## YBiO$_3$ (yttrium bismuth oxide) [R3c], at a temperature of 300 K
DFT-r2SCAN results
a-axis lattice thermal conductivity: 3.4 W m-1 K-1
κ$_L$ along b: 3.4 W m-1 K-1
c-axis lattice thermal conductivity: 3.5 W m-1 K-1

## chalcopyrite GaAlN$_2$
DFT-r2SCAN results
per-axis rms displacement of Ga atoms from equilibrium at 298 K: 0.057 Å
per-axis rms displacement of Al atoms from equilibrium at 298 K: 0.057 Å
per-axis rms displacement of N atoms from equilibrium at 298 K: 0.060 Å

## Ca$_5$Zr$_3$F$_{22}$ (calcium zirconium fluoride) [P2$_1$2$_1$2], at a temperature of 300 K
DFT-r2SCAN results
median mean free path of heat-carrying phonons: 9.1 nm
median group speed of heat-conducting phonon modes: 2.5 km/s
median τ of heat-carrying phonons: 3.0 ps

## Cu3Au-type TiPt$_3$
DFT-r2SCAN results
remark: without LO-TO splitting
highest optical phonon frequency at Γ: 172 cm⁻¹

## cubic Hf3N4 [I-43d], holes
HSE06+SOC results
absolute Seebeck coefficient S(T = 300 K) at doping level N = 1e+18 cm⁻³: 506 μV K⁻¹
absolute Seebeck coefficient S(T = 300 K) at doping level N = 1e+19 cm⁻³: 310 μV K⁻¹
absolute Seebeck coefficient S(T = 300 K) at doping level N = 1e+20 cm⁻³: 133 μV K⁻¹
absolute Seebeck coefficient S(T = 300 K) at doping level N = 1e+21 cm⁻³: 40 μV K⁻¹

## tetragonal tungsten disilicide
DFT-r2SCAN results
electrical resistivity at 300 K: 10.0 uOhm cm
measured: resistivity 70 μΩ cm

## BaMn$_2$V$_2$O$_8$ (barium manganese vanadium oxide) [I4$_1$/acd]
r2SCAN+U results
computed electronic band gap: 2.49 eV

## SnTe$_2$S$_6$ [C2/m], CB electrons
HSE06+SOC results
absolute Seebeck coefficient S(T = 900 K) at doping level N = 1e+18 cm⁻³: -556 μV K⁻¹
absolute Seebeck coefficient S(T = 900 K) at doping level N = 1e+19 cm⁻³: -376 μV K⁻¹
absolute Seebeck coefficient S(T = 900 K) at doping level N = 1e+20 cm⁻³: -204 μV K⁻¹
absolute Seebeck coefficient S(T = 900 K) at doping level N = 1e+21 cm⁻³: -90 μV K⁻¹

## La$_2$OSe$_2$ [Pnma], at a temperature of 600 K
r2SCAN+rVV10 results
lattice thermal conductivity κ$_L$: 1.2 W m-1 K-1
isotope-pure lattice thermal conductivity (LTC): 1.2 W m-1 K-1
lattice thermal conductivity κ$_L$ for 100 nm grains: 1.0 W m-1 K-1
lattice component of thermal diffusivity: 0.75 mm²/s
constant-volume volumetric heat capacity ρc_v: 1.62 MJ/(m³ K)
heat-capacity-weighted phonon–phonon linewidth in per cent of frequency: 4.3

## RbSeH [P2$_1$/m]
r2SCAN+rVV10 results
upper limit of the phonon spectrum: 2357 cm⁻¹
arithmetic mean of the phonon frequencies: 380 cm⁻¹
Debye temp. (from avg. phonon frequency): 728 K
width of the largest phonon bandgap: 1972 cm⁻¹
zero-point energy: 70.6 meV atom⁻¹
c$_V$(298 K): 0.381 J g⁻¹ K⁻¹

## K2Na3P3O10 [C2/c]
DFT-r2SCAN results
per-axis rms displacement of K atoms from equilibrium at 0 K: 0.063 Å
per-axis rms displacement of Na atoms from equilibrium at 0 K: 0.068 Å
per-axis rms displacement of P atoms from equilibrium at 0 K: 0.045 Å
per-axis rms displacement of O atoms from equilibrium at 0 K: 0.064 Å

## Ba6IrP2Br3 [C2/m], at 600 K
r2SCAN+rVV10 results
κ$_L$ along a in a single 100 nm grain: 0.74 W m-1 K-1
intragrain lattice thermal conductivity along b for a grain size of 100 nm: 0.69 W m-1 K-1
intragrain lattice thermal conductivity along c for a grain size of 100 nm: 0.51 W m-1 K-1